TiTa5Ni2 (space group P-4m2)
functional: r²SCAN
single-crystal elastic constant C33: 388.4 GPa
single-crystal elastic constant C44: 78.35 GPa
ν_VRH: 0.286
vL (polycrystal): 4.945 km/s
transverse elastic wave velocity in the polycrystal: 2.709 km/s
Debye temperature (elastic): 357.1 K

BaF6Mo, slab cut parallel to the (11-20) plane, ~11 Å thick, indexed on the ordered crystal's axes, outermost F replaced by Br
functional: HISS
net magnetization: 0.25 μ_B/atom

PdCuZn2 (space group Fm-3m), neutral Zn-on-Cu antisite, 32-atom cell
functional: MS1
mean density of states in a window of roughly ±0.4 eV centred on EF: 0.292 states/eV per atom

monoclinic Ga2S3 (space group Cc, monoclinic), Be-on-Ga substitution (Be_Ga) (site 2 of 2), sublattice concentration 1/12
functional: PET-OMat-S (machine-learned potential)
energy of substitution: 0.33 eV

Ba2Ti6O13 (space group C2/m), La substituting for Ti (site 3 of 3), 1 in 12
functional: vdW-DF-cx
mean density of states in a window of roughly ±0.4 eV centred on EF: 0.281 states/eV per atom

MoNNa5O4 (space group Cmcm, orthorhombic), P-on-N substitution (P_N), sublattice concentration 1/4
functional: GGA-PBEsol
calculated widest band gap in the vicinity of the Fermi level: 2.069 eV
calculated gap between the highest occupied and lowest unoccupied levels: 2.069 eV

Ag2Mg4Sr (space group P42/mnm, tetragonal)
functional: r²SCAN
mean density of states in a window of roughly ±0.4 eV centred on EF: 0.406 states/eV per atom

Pd6Ge2As (space group P31m), Pb substituting for Ge, 1 in 12
functional: WC
mean density of states in a window of roughly ±0.4 eV centred on EF: 0.275 states/eV per atom

B2Pd13 (space group P-1, triclinic), Li-on-Pd substitution (Li_Pd) (site 6 of 7), sublattice concentration 1/26
functional: r²SCAN
a-axis lattice constant: 4.892 Å
lattice constant b: 6.275 Å
length of lattice vector c: 7.604 Å
average nearest-neighbor distance at the doped site: 2.324 Å
volumetric strain based on volume per atom: -0.331 %

BaIrRhSn2 (space group I-4m2, tetragonal)
functional: GGA-PBEsol
atomic volume: 23.3 Å³/atom

AlAuS2 (space group R-3m, rhombohedral), neutral Au-site vacancy (V_Au), 64 atoms per supercell, pure elements as reference
functional: HSE
remark: doubtful: it includes the strain energy of another functional's geometry
defect formation enthalpy ΔHf: 1.73 eV

As5BiSb2Te6 (space group Pm, monoclinic)
functional: LC-ωPBE
remark: doubtful: it includes the strain energy of another functional's geometry
ΔH_mix relative to Bi3As5Te6 (Pm) and Sb3As5Te6 (Pm): 15.61 meV atom⁻¹

S3Se7Sn3Zr2 (space group Cm, monoclinic), two-dimensional (2D) nanosheet, 2 ML
functional: rVV10
mean density of states in a window of roughly ±0.2 eV centred on EF: 0.203 states/eV per atom

CuRu2Sc3 (space group P4/mmm, tetragonal)
functional: GGA-PBEsol
mean density of states in a window of roughly ±0.2 eV centred on EF: 0.592 states/eV per atom
G_VRH: 55.62 GPa
E_Hill: 146.1 GPa
single-crystal elastic constant C11: 235.4 GPa
single-crystal elastic constant C12: 83.41 GPa
single-crystal elastic constant C13: 90.56 GPa

AuMg2Zn3 (space group R-3m, rhombohedral), Cu-on-Mg substitution (Cu_Mg), sublattice concentration 1/8
functional: r²SCAN+SOC
remark: doubtful: it includes the strain energy of another functional's geometry
energy of substitution: 0.75 eV

I5In4Rb (1 0 0) (space group I4/m, tetragonal), d_slab = 10.9 Å
functional: PET-OMAD-S (machine-learned potential)
surface energy: 0.10 J/m²